GeTi3O8 (P312) (-4.5% uniaxial strain along [0001], other dimensions held) was studied in DFT-PBEsol, where its lowest zone-center optical phonon frequency (negative if imaginary) equals -70.28 cm^-1.
Within CHGNet 0.3.0 (machine-learned potential), HfZrO4 (P-4m2) is found to have a lowest zone-center optical phonon frequency (negative if imaginary) of -46.54 cm^-1.
Within MACE-MPA-0 (machine-learned potential), SnIn2ZrO6 (R32) is found to have a lowest zone-center optical phonon frequency (negative if imaginary) of -258.2 cm^-1.
Cs2ClBr (P4/mmm) (biaxially strained by +3.6% in the (001) plane) was studied in PBE+D3(BJ), where its lowest zone-center optical phonon frequency (negative if imaginary) equals 27.58 cm^-1.
chalcopyrite-type zinc tin antimonide (uniaxial strain ∥ [001]: -0.8%) was studied in BLYP+D3 (remark: doubtful: the differences between the cells may be largely numerical noise or rounding), where its lowest zone-center optical phonon frequency (negative if imaginary) equals 37.06 cm^-1.
Within DFT-PBE, wurtzite GaP (P63mc) (+2.4% uniaxial strain along [11-20], other dimensions held) is found to have a lowest zone-center optical phonon frequency (negative if imaginary) of 77.22 cm^-1.
Within PET-MAD-S 1.6 (machine-learned potential), a nanosheet of TaAsCl (uniaxial Δa/a_0 = +3.2% at fixed transverse dimensions, with a the shortest lattice vector) is found to have a lowest zone-center optical phonon frequency (negative if imaginary) of 134.7 cm^-1.
Within PET-OMat-S+D3(BJ) (machine-learned potential), Al3PAsSb (Cm) is found to have a lowest zone-center optical phonon frequency (negative if imaginary) of 50.29 cm^-1.
Within SevenNet-0 (machine-learned potential), a nanosheet of ZrSSe is found to have a lowest zone-center optical phonon frequency (negative if imaginary) of 117.4 cm^-1.
fluorite-type cobalt disilicide was studied in SevenNet-l3i5 (machine-learned potential), where its lowest zone-center optical phonon frequency (negative if imaginary) equals 286.2 cm^-1.
Within EAM (force field), TiTaW2Co12 (Amm2) is found to have a lowest zone-center optical phonon frequency (negative if imaginary) of 65.47 cm^-1.
Within DFT-PBE, rock-salt CaO (Fm-3m) (+1% biaxial strain in the (001) plane) is found to have a lowest zone-center optical phonon frequency (negative if imaginary) of 234.8 cm^-1 and an ε_∞ (isotropic average) of 3.779. Experiment gives unstrained CaO (Fm-3m) an electronic permittivity of 3.27.
chalcopyrite copper gallium diselenide (under an applied pressure of 2 GPa) was studied in DFT-PBE, where its lowest zone-center optical phonon frequency (negative if imaginary) equals 59.77 cm^-1.
Within SevenNet-0 (machine-learned potential), Ba2ZrRuO6 (P4/mmm) is found to have a lowest zone-center optical phonon frequency (negative if imaginary) of 74.67 cm^-1.
YNbCoAu (Amm2) was studied in SevenNet-l3i5 (machine-learned potential), where its lowest zone-center optical phonon frequency (negative if imaginary) equals -96.85 cm^-1.
Within DFT-PBE, GeCSi10 (Cm) is found to have a lowest zone-center optical phonon frequency (negative if imaginary) of 105.1 cm^-1.